DFT results

Task: estimate the HSE06-D3//r2SCAN+rVV10 result for CO on an a-HfO2 slab with a surface density of 6.7 F per nm² (non-dissociative adsorption, θ = 0.84 nm⁻²) (remark: not checked against measurements; one small patch, and a learned potential made the glass; the surface is metastable, as it has a lower form).
Answer: adsorption energy, negative when adsorption is favourable -0.61 eV

Q: What does r2SCAN+rVV10 give for adsorbed SiH2Cl2 on clean AlN(10-10) (non-dissociative adsorption, θ = 1.08 nm⁻²) (remark: not checked against measurements; at best metastable, as a reacted form is lower in r2SCAN+rVV10)?
A: The adsorption energy, negative when adsorption is favourable is -0.90 eV.

Q: What does rev-vdW-DF2//r2SCAN+rVV10 give for hexafluoroacetylacetone (enol) adsorbed on amorphous SiO2 with 4.1 F per nm² (non-dissociative adsorption, θ = 0.69 nm⁻²) (remark: not checked against measurements; one small patch, and a learned potential made the glass; the surface is metastable, as it has a lower form)?
A: The adsorption energy, negative when adsorption is favourable is -0.69 eV.

Task: estimate the vdW-DF2 result for HfBr4 adsorbed on Ru(0001), with a full layer of H in fcc hollows (coverage 0.99 per nm², intact) (remark: not checked against measurements).
Answer: adsorption energy, negative when adsorption is favourable -0.47 eV

Q: What does r2SCAN+rVV10//rev-vdW-DF2 give for Si-terminated PtSi(011) slab (axes b < a < c) carrying adsorbed C2H6 (remark: the same calculation in rev-vdW-DF2 missed its lab check)?
A: The surface binding energy of the adsorbate, E_b (negative if bound) is -0.26 eV and the formation energy relative to CH4(g) and H2(g) is 0.54 eV.

Task: estimate the vdW-DF2 result for tBuOH adsorbed on bare Rh(111) (non-dissociative adsorption, θ = 1.01 nm⁻²) (remark: the same calculation in r2SCAN+rVV10 missed its lab check).
Answer: adsorption energy, negative when adsorption is favourable -0.65 eV

Q: What does r2SCAN+rVV10//rev-vdW-DF2 give for RuF3/RuSi(110) (CsCl-type, Ru/Si-terminated) (remark: the same calculation in rev-vdW-DF2 missed its lab check)?
A: The surface binding energy of the adsorbate, E_b (negative if bound) is -3.94 eV and the energy of formation from Ru(s), HF(g) and H2(g) is 0.08 eV.

Task: estimate the HSE06-D3//r2SCAN+rVV10 result for SiMe3Cl adsorbed on Ge(100)-(2×1), with one Cl on each dimer atom (non-dissociative adsorption, θ = 0.78 nm⁻²) (remark: not checked against measurements).
Answer: adsorption energy, negative when adsorption is favourable -0.35 eV